Simulation summary

gas-phase reaction Ta(CH3)3(NH2)Cl + NH3 → Ta(CH3)3(NH2)2 + HCl; PBE0-D3(BJ)//ωB97X-D3(BJ) (remark: the same calculation in ωB97M-V missed its lab check on activation energies; the saddle lies below the separated products; a lower saddle may exist); activation enthalpy at 298 K (from separated reactants, singlet path): 52.3 kJ/mol